Computed values

1. amorphous In-Ga-Zn oxide (In:Ga:Zn = 1:2:1), O atom (bonded to 1 In and 2 Ga; 2.46 Å from the defect) at an O vacancy (charge 0; the missing O was bonded to 2 Ga and 1 Zn; nearest metals Zn at 1.6 Å, Ga at 1.7 Å, Ga at 2.3 Å, Ga at 2.8 Å and Zn at 3.7 Å): r2SCAN meta-GGA (remark: not checked against measurements; a learned potential made the glass; with the core hole its sign may differ) initial-state O 1s binding-energy shift (relative to its element's mean in the defect-free film) -0.03 eV, initial-state O 1s binding-energy shift (relative to the same atom without the defect) 0.30 eV
2. a-In-Zn-O (cation ratio In:Zn = 1:3), O atom (bonded to 1 In and 3 Zn; 3.37 Å from the defect) at an O vacancy (charge 0; the missing O was bonded to 4 Zn; nearest metals Zn at 1.6 Å, Zn at 1.8 Å, Zn at 1.9 Å, Zn at 2.1 Å and Zn at 3.5 Å): r2SCAN meta-GGA (remark: not checked against measurements; a learned potential made the glass; with the core hole its sign may differ) initial-state O 1s binding-energy shift (relative to its element's mean in the defect-free film) -0.07 eV, initial-state O 1s binding-energy shift (relative to the same atom without the defect) -0.04 eV